formula & symmetry & system & functional & remark & result \\
\hline
monoclinic Ga$_{2}$O$_{3}$ & - & magnesium replacing gallium paired with a gallium vacancy, on the Ga site with 4 O neighbours at a mean 1.84 Å and the Ga site with 6 O neighbours at a mean 2.00 Å, net spin 2 μB at charge -2 and 1 μB at charge -3, in a metastable form at charge -3 & HSE & the pair isn't bound at some charges; the host also self-traps holes; its two charges lie on unlike sites; such energies were too low in their lab check & vertical transition energy for radiative hole capture, initial charge state -3 1.38 eV; vertical valence-band-to-defect transition energy, initial charge -2 3.92 eV \\
reaction Ti(N(CH3)2)3(Cp)* → Ti(N(CH3)2)3* + (Cp)* on Si-terminated C54-TiSi2(111) precovered with 2.8 (Cp) per nm² & - & 1.82 nm² cell & optB88-vdW//rev-vdW-DF2 & the same calculation in rev-vdW-DF2 missed its lab check on clean surfaces' barriers & activation barrier relative to the adsorbed reactant 2.57 eV; transition-state energy relative to the gas-phase reactant 1.62 eV \\
the reaction Ni(CH2CHCH2)Cp(g) + 3/2 (CH3)3CNH2(g) → Ni(s) + 25/6 CH3CHCH2(g) + 3/2 HCN(g) & - & - & RPBE//rev-vdW-DF2 & this method missed its lab check, putting depositions too far uphill & reaction energy from total electronic energies 1.84 eV; Gibbs reaction energy at 200 °C, all gases at 1 bar each -1.25 eV; Gibbs reaction energy at 300 °C, all gases at 1 bar each -1.83 eV; Gibbs reaction energy at 400 °C, all gases at 1 bar each -2.40 eV \\
Ba(HO$_{2}$)(H$_{2}$O)$_{8}$⁺ (aq) & - & capped square antiprismatic, singlet, ligand bound by 1 OH, protonated at coordinated O; ligand, in any protonation state: peroxide & B3LYP-D4/C-PCM with no outer waters & - & bond length from Ba to the ligand's OH 2.907 Å; shortest Ba–O(aqua) bond length 2.818 Å; d$_{max}$(Ba–OH2) 2.899 Å \\
the reaction Al(CH3)(Cp)* → Al(CH3)* + (Cp)* on Al-terminated Ni2Al3(10-11) & - & - & optB88-vdW//rev-vdW-DF2 & the same calculation in rev-vdW-DF2 missed its lab check & activation barrier relative to the adsorbed reactant 0.17 eV \\
ZrSi$_{2}$ & Cmcm & suspended (001)-oriented film, 1.1 nm in thickness,, 6 atomic layers & PBEsol on rescaled r2SCAN geometries & this method missed its lab check on elements' work functions & Φ 4.35 eV \\
regular Si–O bond near the SiO$_{2}$/Si$_{0.5}$Ge$_{0.5}$(001) interface, with the Si$_{0.5}$Ge$_{0.5}$ strained to Si & - & 0.8 Å into the amorphous SiO2 from interface 1, total charge 0, reaction: among the atoms of Si-O + H2O, a step that breaks O-H and forms Si-O, Si-O and O-H & HSE & one path at one site in one model; a more direct path may be much lower; not checked against measurements & E$_{TS}$ − E$_{IS}$ 2.18 eV; reverse barrier 0.85 eV \\
TiSi & Pnma & vacancy-mediated migration of nickel, on Si's site, paired with a vacancy of Si, axes b < c < a, rich limits set by the pure elements or spontaneous vacancies, ignoring other compounds & r²SCAN & this method missed its lab check; an upper bound; diffusion in real samples may be far faster & activation energy of diffusion with equilibrium vacancies, Ti-rich 3.98 eV; activation energy of diffusion with equilibrium vacancies, Si-rich 5.59 eV \\